DFT results

At the DFT-PBEsol level, the neutral lithium vacancy (V_Li) in Li2O (R-3m, No. 166) ((111)-oriented, in-plane biaxial strain of +1.6%, supercell size 24 atoms) (remark: doubtful: the moment doesn't fit the electron count, so bands are partly filled on this k-mesh) shows a net spin moment of the cell of 0.844 μB and a largest spin moment on one atom of 0.127 μB.
At the DFT (LDA) level, Ga3Al3PAs5 (P3m1, No. 156) shows a calculated widest gap near the Fermi level of 1.029 eV and a calculated gap between filled and empty levels of 1.029 eV.
At the AM05 level, the (010) ordered BaGe0.5Si0.5 surface (Amm2, No. 38) (10.0 Å thin film) shows a work function of 1.15 eV.
According to rigid-ion Morse (force field), ordered Mg0.5Zn0.5O (Pmc2_1, No. 26) has a volume of 11.8 Å³/atom.
At the SevenNet-l3i5 (machine-learned potential) level, the neutral niobium vacancy (V_Nb) (site 2 of 2) in ordered Ta0.25Nb0.75O2 (Cmmm, No. 65) (vs. pure elements, 24 atoms/cell) shows a defect formation energy of 1.01 eV.
According to DFT (LDA), the (11-20) surface of GeC5 (P3m1) (8.3 Å film) has an ionization energy of 4.84 eV.
At the DFT-PBEsol level, the neutral lithium vacancy (V_Li) in LiH (R-3m, No. 166) (H-rich chemical potentials, 54 atoms per supercell, biaxial ε_∥ = -2.4% in (111)) shows a defect formation energy of 2.19 eV.
At the HSE06@PBE level, an isolated sheet of ε-MoO3 (2 ML) shows an electron affinity of 6.30 eV. In the lab, MoO3 (Pnma) shows an electron affinity of 6.4 eV.
According to DFT-PBE, the (110) TiMoN surface (I4_1md, No. 109) (4.4 Å thin film) has a work function of 3.19 eV.
At the GLLB-SC level, Ge2SnN4 (I-42d, No. 122) (remark: doubtful) shows a hole mass (harmonic mean over directions) of 1.907 m_e.
At the SevenNet-0 (machine-learned potential) level, Mg3SnGe2Si2N8 (P1) (remark: doubtful: the cell and its end members may not have kept one structure) shows an energy of mixing from Mg2GeSiN4 and Sn2GeSiN4 in the Pc structure of 71.31 meV/atom.
According to DFT-PBEsol, the (11-20) surface of GaAl4P5 (R3m) (5.8 Å film) has an ionization energy of 5.59 eV.
According to DFT-PBEsol, Ag3Au2Bi (R32, No. 155) (remark: doubtful: it includes the strain energy of another functional's geometry) has an energy of formation of 0.05 eV/atom.
According to AM05, neutral aluminum on the indium site (Al_In) in Al3InPAs3 (Pm, No. 6) (vs. pure elements, 32 atoms/cell) (remark: doubtful: it includes the strain energy of another functional's geometry) has a defect formation energy of -0.58 eV.
At the DFT-PBEsol level, the (100) LaCuAl3 surface (I4mm, No. 107) (8.5 Å thin film) shows a work function of 3.97 eV.
According to DFT-PBE, the (110) PtNi5 surface (Pmmm, No. 47) (8.4 Å thin film) has a work function of 5.16 eV.